First-principles data

| Compound | Space group | System | Theory | Remark | Result |
|---|---|---|---|---|---|
| amorphous In-Zn oxide (In:Zn = 1:2) | - | O atom (neighbours Zn at 1.98 Å (which has 4 O), Zn at 2.00 Å (5 O), In at 2.21 Å (6 O), In at 2.36 Å (6 O)), defect-free, quenched sample 7, 1 eV broadening, energy scale calibrated to ZnO's measured peak | LAK with a full core hole on r²SCAN geometries | not checked against measurements; a learned potential made the glass | O K-edge absorption cross section at the 1st of 3 peaks 0.80 Mb; O K-edge XAS peak cross-section (peak 2 of 3) 1.00 Mb; photoabsorption cross-section σ at the 3rd of 3 O K-edge peaks 0.34 Mb |
| alpha-alumina | R$\bar{3}$c, No. 167 | nearest-neighbor Hf$_\text{Al}$–C$_\text{O}$ pair, charge 0, spin 1/2, about C1 symmetry, nucleus: Al with 5 O at 1.83 to 2.09 Å and 1 C at 1.94 Å, 1.94 Å from the atom with the most spin | PBEsol on HSE06 geometries | the isotropic part lacks core polarization | ²⁷Al Fermi contact coupling A$_{iso}$ -23.1 MHz; ²⁷Al dipolar hyperfine coupling b (A$_∥$ = a$_{iso}$ + 2b) 2.35 MHz |
| amorphous ternary oxide containing indium and gallium in a mole ratio of 1 to 2 | - | O atom (bonded to 1 In and 2 Ga at 1.85 to 2.22 Å), non-defective cell, melt-quench realization 4 | r²SCAN with semicore states | such values missed their lab check; a learned potential made the glass | oxygen-17 quadrupolar coupling C_Q 5.60 MHz |
| amorphous Ta2O5 with 4.7 OH per nm² | - | N atom (in C5H16NSi, which has no bond to the surface; bonded to H, 2 C and Si; donating an H bond to O) of reacted SiMe3(NMe2) (turned into C5H16NSi (with H from the slab, with no bond to the surface)), coverage 0.79 per nm² | PBEsol ΔSCF on r²SCAN+rVV10 geometries | not checked against measurements; one small patch, and a learned potential made the glass; the surface is metastable, as it has a lower form; other products may be lower | N 1s BE shift referenced to N attached to 2 C and one Si in TMSDMA vapor 1.97 eV |